We ran PBE0-D3(BJ) on gaseous AlI2 and found that its permanent dipole moment is 1.07 D, its HOMO eigenvalue is -6.32 eV, its calculated E_gap (HOMO-LUMO) is 2.87 eV, its zero-point vibrational energy (ZPVE) is 4.4 kJ mol⁻¹, its standard-state entropy at 298 K is 327 J/(mol K) and its wavenumber of the strongest IR-active mode in the harmonic approximation is 393 cm⁻¹.
We ran ωB97M-V//ωB97X-D3(BJ) on the gas-phase protolysis Zn(C2H5)2 + HI → Zn(C2H5)I + C2H6 and found that its ΔH of reaction at 298 K is -187.5 kJ mol⁻¹, its ΔG_rxn (100 °C, 1 bar) is -185.9 kJ mol⁻¹, its ΔG_rxn (200 °C, 1 bar) is -185.4 kJ mol⁻¹, its ΔG_rxn (300 °C, 1 bar) is -184.8 kJ mol⁻¹ and its ΔG_rxn (400 °C, 1 bar) is -184.0 kJ mol⁻¹.
When one impact of a neutral 14.3 eV Xe atom on pristine Pt(111) (angle to normal: 45°, impact parameters: 0.44 Å and 1.89 Å (two top-layer Pt atoms), slab temperature: 0 K, depth origin: topmost host atom, positive downward) is calculated with r2SCAN molecular dynamics (remark: one trajectory, not a mean), the projectile depth at 91.1 fs is -1.60 Å, the projectile depth at 95.2 fs is -1.58 Å, the projectile depth at 142.1 fs is -2.35 Å, the projectile depth at 165.1 fs is -2.84 Å, the projectile depth at 188 fs is -3.33 Å and the projectile depth at 233.9 fs is -4.31 Å.
We ran scalar-relativistic LDA on a neutral O atom interacting with a neutral Nb atom in vacuum (lowest electronic state found, relative to the separated-atom limit) (remark: not checked against measurements) and found that its E_int at R = 1 Å is 31.83 eV, its E_int at R = 1.1 Å is 14.21 eV, its E_int at R = 1.2 Å is 3.649 eV, its E_int at R = 1.3 Å is -2.757 eV and its E_int at R = 1.4 Å is -6.520 eV.